LAK on r2SCAN geometries run on a-InGaZnO4 cooled at a rate of 3 × 10¹² K/s, In atom (bonded to 6 O at 2.09 to 2.29 Å) (the lower in coupling of 2 such), melt-quench model no. 8, without defects (remark: such values missed their lab check, which had only other elements; a learned potential made the glass) finished: ¹¹⁵In quadrupolar coupling constant C_Q = -239 MHz